Crystal	Space group	System	Functional	Remark	Result
GaLiK2F6	Fm-3m	O replacing F (OF)	r2SCAN with HSE06 band edges	-	number of unpaired electrons in the +1 charge state 2; number of unpaired electrons in the 0 charge state 1; number of unpaired electrons in the -1 charge state 0.00
Au4PdSr (10-10)	P-6m2	terminated by half a plane of Au over SrAu and, on the other side, terminated by half a plane of Au over 2 Au	r²SCAN	-	averaged surface energy E_surf 1.02 J m-2; mean direction-averaged surface stress (tensile positive) 1.3 N/m
rhombohedral LaAlO3	R-3c	vacancy of Al next to a vacancy of O	PBE0	-	binding energy E_b (positive = bound) for (Vac_Al-Vac_O)′ formed from Vac_Al′′′ + Vac_O^{••} 1.90 eV; binding energy E_b (positive = bound) for (Vac_Al-Vac_O)′′ formed from Vac_Al′′′ + Vac_O^{•} 1.13 eV; binding energy E_b (positive = bound) for (Vac_Al-Vac_O)′′′ formed from Vac_Al′′′ + Vac_O^{×} 0.34 eV
WSF4	Pca21	-	r2SCAN+rVV10	-	computed smallest same-k valence-to-conduction gap with SOC 3.15 eV
pectolite (NaCa2Si3O9H)	-	Ca vacancy defect (VCa), atomic position 2i: 0.36, 0.42, 0.15	r2SCAN with HSE06 band edges	-	emission FWHM at 300 K for electron capture in charge state -1 0.80 eV
Ag5PO4Te (101)	P4/nmm	terminated by 2 O over O, from the bulk band edges	r²SCAN	-	E_vac − E_CBM 4.7 eV
m-hafnia	-	Mg-Sr pair (MgHf–SrHf)	r²SCAN	Mg_Hf–Sr_Hf(-4) may not be converged	binding energy E_b (positive = bound) for (Mg_Hf-Sr_Hf)′′′′ formed from Mg_Hf′′ + Sr_Hf′′ -0.61 eV
C7H9BrCuN (111)	C2/c	terminated by H (out of CH2) over half a plane of H, HBr (out of H2Br), half a plane of C2H2, H (out of H2Br), half a plane of H, CH, 2 H, CH (out of CH2), C, 2 C, CuC, 3 H, C, N and CuCH2Br, from the bulk band edges	HSE	-	E_vac − E_CBM 2.2 eV